r2SCAN gives Co-for-Al substitution at the Σ5 (310)[001] STGB of θ-CuAl2 (substituting for Al 2.3 Å from the boundary plane, one solute atom per 0.91 nm²) (remark: not checked against measurements) an E_seg vs. substitutional solute in bulk CuAl2 (E_seg < 0: segregation favored) of -0.28 eV.